DFT results

Formula & Symmetry & Case & Method & Remark & Result \\
\hline
CeTeCl & P4/nmm, #129 & - & PBEsol+SOC & - & DOS within ~0.2 eV of EF 2.833 states/eV per atom; largest atomic spin magnetic moment 0.883 μB; maximum absolute local orbital moment 1.089 μB \\
ZrCr2Mn & F-43m, #216 & - & AM05 & - & DOS within ~0.2 eV of EF 0.716 states/eV per atom; mean Fermi velocity ⟨vF⟩ 3.885 10⁵ m/s \\
MgNiO2 & I41/amd & - & LDA & not the ground state & DOS within ~0.2 eV of EF 0.457 states/eV per atom; spin polarisation in the vicinity of the Fermi level 12.45 %; largest atomic spin magnetic moment 0.770 μB \\
WMoN & P2/m, #10 & - & PBEsol & - & DOS within ~0.2 eV of EF 0.546 states/eV per atom; Drude plasma energy ħω_p averaged over directions 4.577 eV; orientationally averaged ρλ figure of merit 10.32 10⁻¹⁶ Ω m² \\
Nb5Mo & Cmmm, #65 & uniaxial strain ∥ [010]: -3.6%, transverse dimensions constant & r²SCAN & - & DOS within ~0.2 eV of EF 1.135 states/eV per atom; E(ε) − E(0) 15.43 meV per atom; uniaxial stress σ (positive in tension) -8.311 GPa \\
V2MoRh & P4/mmm, #123 & - & r²SCAN & - & DOS within ~0.2 eV of EF 1.107 states/eV per atom; mean Fermi velocity ⟨vF⟩ 3.066 10⁵ m/s \\
Cr5Al4Si & P4/mmm, #123 & - & r²SCAN & - & DOS within ~0.2 eV of EF 0.384 states/eV per atom; spin polarisation in the vicinity of the Fermi level -63.09 %; GH 65.04 GPa; Young's modulus (Voigt–Reuss–Hill average) 168.9 GPa; C11 197.3 GPa; C12 116.6 GPa \\
Au3B2 & R-3c & on the lattice of Pt3B2 & PBEsol+SOC & - & DOS within ~0.2 eV of EF 0.346 states/eV per atom \\